First-principles data

Formula	System	Theory	Remark	Intrinsic coercive field for forward switching, from the steepest slope of the energy path [MV/cm]	Intrinsic coercive field from max. dE/dP along the path, backward switching [MV/cm]
Hf0.5Zr0.5O2 (polar orthorhombic Pca2₁) doped with Sc on 6.25% of the cation sublattice and charge-balanced by vacancies on 1.56% of O sites	(111) film at -1% biaxial strain, one quasi-random Hf15Zr15Sc2O63 cell, uniform polarization reversal through the tetragonal structure	LDA	the same calculation in r2SCAN+rVV10 missed its lab check; real films switch at far lower fields	10.8	10.3
polar orthorhombic (Pca21) HfO2 with V on 3.12% of the cation sites and N on 1.56% of the anion sites	stress-free, one quasi-random Hf31VO63N cell, uniform polarization reversal with the polar and spacer layers swapping roles	r2SCAN+rVV10	this method missed its lab check; real films switch at far lower fields	15.0	13.7